Calculations on Cd$_3$HgS$_4$ (P$\bar{4}$3m, cubic) with GGA-PBEsol yield a volume per atom of 25.0 Å³ per atom.

With GGA-PBEsol, we obtain for HgGa4P4S (R3m) a volume per atom of 20.9 Å³ per atom.